DFT results

## Li2Si (R-3m, rhombohedral)
SCAN results
density of states within about 0.4 eV of the Fermi level: 0.181 states/eV per atom